Simulation summary

amorphous SiO₂ surface with an OH density of 4.1 nm⁻², HfCl4 adsorbed on a full inhibitor layer of octylphosphonic acid (bound by OctPO3H2 + OH* → PC8H18O3* + H2O; 4.1 per nm²), simulation cell cross-section 1.45 nm² by optB88-vdW//r2SCAN+rVV10 (remark: not checked against measurements; one patch of a glass that a learned potential made; the slab has a lower form) -> molecular ΔE_ads (negative for binding) -0.64 eV
bare cubic-phase TaN(100) with a distortion, dicarbonyl(cyclopentadienyl)(ethyl)ruthenium adsorbed, simulation cell cross-section 1.54 nm² by r2SCAN+rVV10 (remark: not checked against measurements; a structure isn't fully relaxed; the ideal slab's distortion is peculiar to this cell) -> molecular ΔE_ads (negative for binding) -2.98 eV
OH-terminated monoclinic HfO₂(1̄11) (2.3 terminal and 2.3 bridging OH nm⁻²), bis(cyclopentadienyl)ruthenium adsorbed, simulation cell cross-section 1.31 nm² by rev-vdW-DF2//r2SCAN+rVV10 (remark: not checked against measurements; the reference surface relaxed to a lower form) -> molecular ΔE_ads (negative for binding) -0.65 eV
TiN(111), with a full layer of O in the places of the next N, and H on one O in three, dimethylbis(methylcyclopentadienyl)hafnium adsorbed, 1.62 nm² cell by r2SCAN+rVV10 (remark: not checked against measurements) -> molecular ΔE_ads (negative for binding) -1.09 eV
W (110), bare, HfCl4 adsorbed on a full inhibitor layer of benzenethiol (bound by PhSH → C6H5S* + ½ H2; 2.0 per nm²), less one molecule per cell,, simulation cell cross-section 1.48 nm² by rev-vdW-DF2//r2SCAN+rVV10 (remark: not checked against measurements) -> molecular ΔE_ads (negative for binding) -2.85 eV
Mo(110), with half a layer of O in threefold hollows (2×1), HfCl4 adsorbed on a full inhibitor layer of (dimethylamino)trimethylsilane (bound by SiMe3(NMe2) → SiC3H9* + C2H6N*; 1.1 per nm²), less one molecule per cell,, 1.82 nm² cell by rev-vdW-DF2//r2SCAN+rVV10 (remark: not checked against measurements) -> molecular ΔE_ads (negative for binding) -2.17 eV
Ru (0001), bare, bis(1-dimethylamino-2-propoxo)nickel adsorbed, simulation cell cross-section 1.57 nm² by rev-vdW-DF2//r2SCAN+rVV10 (remark: this method missed its lab check on desorption; the adsorbed molecule has a nearly broken bond) -> molecular ΔE_ads (negative for binding) -2.78 eV
Pt (111), bare, H2O adsorbed on a full inhibitor layer of ethanol (bound by EtOH → C2H5O* + ½ H2; 4.2 per nm²), simulation cell cross-section 1.67 nm² by RPBE//r2SCAN+rVV10 (remark: r2SCAN+rVV10 missed its lab check on layers' densities and losses) -> molecular ΔE_ads (negative for binding) -0.11 eV
amorphous MoO3 with 4.1 OH per nm² (a model of molybdenum's native oxide), MoO2Cl2 adsorbed on a full inhibitor layer of bis(dimethylamino)dimethylsilane (bound by SiMe2(NMe2)2 + H* → SiC4H12N* + C2H7N; 2.0 per nm²), 1.46 nm² cell by r2SCAN+rVV10 (remark: not checked against measurements; one patch of a glass that a learned potential made) -> molecular ΔE_ads (negative for binding) -0.77 eV
Ir (111), bare, tetrakis(dimethylamido)hafnium adsorbed on a full inhibitor layer of (dimethylamino)trimethylsilane (bound by SiMe3(NMe2) → SiC5H14N* + ½ H2; 1.9 per nm²), simulation cell cross-section 1.59 nm² by rev-vdW-DF2//r2SCAN+rVV10 (remark: not checked against measurements) -> molecular ΔE_ads (negative for binding) -0.71 eV
wurtzite CoO(0001) with 5.7 bridging OH per nm² (a model of cobalt's native oxide), tricarbonyl(trimethylenemethane)ruthenium adsorbed on a full inhibitor layer of aniline (bound by aniline + OH* → C6H6N* + H2O; 3.6 per nm²), 1.40 nm² cell by HSE06-D3(BJ)//r2SCAN+rVV10 (remark: not checked against measurements) -> molecular ΔE_ads (negative for binding) -0.68 eV
amorphous Si₃N₄ with surface densities of 4.3 NH₂ and 4.3 NH per nm², tricarbonyl(trimethylenemethane)ruthenium adsorbed on a full inhibitor layer of 1,2-ethanedithiol (bound by ethanedithiol + NH2* → C2H5S2* + NH3; 3.4 per nm²), simulation cell cross-section 1.16 nm² by r2SCAN+rVV10 (remark: not checked against measurements; one patch of a glass that a learned potential made; the reference layer relaxed to a lower form; the slab has a lower form) -> molecular ΔE_ads (negative for binding) -0.53 eV